{"formula": "initially pristine α-Al2O3(1-102) with HF adsorbed at 6.6 nm⁻²", "case": "removal of one surface atom as H2O(g), in-plane supercell area: 1.22 nm2", "xc": "r2SCAN+rVV10", "remark": "not checked against measurements; an upper bound", "E_removal (easiest site found, any ligands from the surface) [eV]": 2.93}
{"formula": "decomposition of MoN(PF3)* to Mo(PF3)* + N* on the Mo/N-terminated (001) surface of β-Mo2N", "xc": "harmonic transition-state theory on RPBE//rev-vdW-DF2", "lg(k_rev/s⁻¹) at 300 °C, site-normalised, unit coverages": 4.1}
{"formula": "Al2O3/GaN(0001) stack", "case": "Ga atom (bonded to 3 N at 1.99 to 2.05 Å; 1.8 Å from the defect's centre; 0.6 Å into the GaN from the interface at the Ga face (0001) of GaN) at an O vacancy (charge 0; 1.1 Å into the amorphous Al2O3 from the interface at the Ga face (0001) of GaN) in a stack", "xc": "PBEsol ΔSCF on HSE06 geometries", "remark": "atoms' shifts narrowly missed their lab check; one small model of the interface; the glass has partly ordered", "Ga 2p core-level shift relative to the same atom in the defect-free structure [eV]": -0.55, "initial-state term of ΔE_B(Ga 2p) relative to the same atom in the defect-free model [eV]": -0.09, "core-hole screening contribution to the Ga 2p shift with respect to the same atom in the absence of the defect [eV]": -0.46}
{"formula": "initially clean Al(111) surface with O at a coverage of 14.5 × 10¹⁴ cm⁻²", "case": "recoil ejection of Al from the surface, kick along the outward normal to Al, 9 Al-Al and 3 Al-O bonds to the surface, 0.72 Å below the highest atom, 0.83 nm² cell at 0 K, one trajectory at 10.19 eV recoil", "xc": "r2SCAN molecular dynamics", "maximum restoring force F_max on Al [eV/Å]": 4.08, "Al height change z − z_0 at the peak restoring force [Å]": 2.15, "trajectory angle to the surface normal upon detachment of the aluminum [deg]": 2, "tangential kinetic energy of the aluminum atom as it breaks free of the surface [eV]": 0.00, "E_kin of the slab at the instant the ejected Al clears the surface [eV]": 1.94, "greatest atomic displacement in the substrate at the instant the recoiling Al escapes [Å]": 0.96}
{"formula": "non-crystalline Si2N2O with functional groups at areal densities of 1.7 nm⁻² (NH2), 3.4 nm⁻² (OH) and 3.4 nm⁻² (NH)", "case": "etch step (*N)(*O)2Si(OH) + H2O(g) + H2O(g) → (*N)(*O)Si(OH)2 + *OH + H2O(g) (H2O breaking the Si-O back bond, with a second H2O as the proton's relay), surface Si with pre-reaction bonds to O of 1.62, 1.63 and 1.63 Å and to N of 1.71 Å, of which the 1.63 Å one breaks, lateral cell area 1.18 nm²", "xc": "transition-state theory on rev-vdW-DF2//r2SCAN+rVV10", "remark": "r2SCAN+rVV10 missed its lab check on barriers; its edge-sharing tetrahedra may be unusually reactive; one patch of a glass that a learned potential made; one site of one small amorphous model; the products lie above the transition state; the surface is metastable, as it has a lower form", "log10 of the elementary-step rate constant in s⁻¹ from the adsorbed state at T = 25 °C": -6.8, "log10 of the elementary-step rate constant in s⁻¹ from the adsorbed state at T = 250 °C": 0.8, "log10 of the elementary-step rate constant in s⁻¹ from the adsorbed state at T = 600 °C": 4.8}
{"formula": "hydroxylated m-HfO2(-111) with 2.3 terminal and 2.3 bridging OH groups per nm²", "case": "band of the bend of OH bonded to two Hf (the 3rd highest in wavenumber of 3 such; one mode per cell) at the reacting site after the step O-H* + Si2Cl6 → O-Si(SiCl3)Cl2* + HCl (SiCl3 = trichlorosilyl), slab model with a cell area of 1.3 nm²", "xc": "rev-vdW-DF2", "remark": "such values missed their lab check in r2SCAN+rVV10; the product may have lower forms; less sure, as it couples to atoms that were held", "harmonic vibrational frequency [1/cm]": 830}
{"formula": "pristine (110) face of RuAl", "case": "ordered monolayer of the carboxylic acid C9H18O2 (R-COOH → RCOO* + ½ H2, R = octyl), coverage 3.19 molecules nm⁻², 2 per surface cell", "xc": "rev-vdW-DF2", "remark": "this kind of calculation missed its lab check; r2SCAN+rVV10's magnetism here may be an artefact; such changes were mostly too negative", "change in work function after coating (Δφ) [eV]": -1.28}
{"formula": "non-crystalline In–Ga–Zn oxide with [In]:[Ga]:[Zn] = 1:1:4", "case": "O atom (bonded to 1 In, 2 Ga and 1 Zn; 3.87 Å from the defect) at interstitial H (charge -1; as a hydroxyl; nearest metals Zn at 2.4 Å, Ga at 2.6 Å, Zn at 2.6 Å, Ga at 2.7 Å and Zn at 2.8 Å)", "xc": "HSE06 on r2SCAN geometries", "remark": "such values missed their lab check; a learned potential made the glass; the structure isn't a minimum in HSE06; it may ionize in a larger cell; metals trap two of the electrons, and in HSE06 such forms are almost never as stable as charge +1; includes a lasting rearrangement of the glass", "oxygen-17 quadrupolar coupling C_Q [MHz]": -0.92}